DFT results

Al3GaPSb3(11-20) surface [R3m], 4.2 Å film | LDA | ionization energy: 5.50 eV
Na3BrI2(1 1 0) surface [I4/mmm], 15.7 Å film | BLYP | ionization energy: 5.84 eV
LaAsS [Pnma], (010) surface, 7.9 Å film | HSE06 | ionization energy: 4.62 eV
Ag2LaLiP2, (10-10)-oriented film, about 15 Å thick (on the ordered crystal's own axes), with Au for the outermost Ag | AM05 | ionization energy: 3.33 eV
Hf3S4Se2 [P31m], freestanding sheet, 4 layers | HSEsol (remark: doubtful) | ionization energy: 6.43 eV
CdSr2As2(1 0 0) surface [Cmc21], 6.6 Å film | HSE06 | ionization energy: 4.19 eV
Ge2PtS2Te2 [C2/m], freestanding sheet, 3 layers | rVV10 | ionization energy: 5.74 eV
AlGa3Sc2N6(1 0 0) surface [C2/m], 4.5 Å film | r²SCAN+SOC | ionization energy: 3.23 eV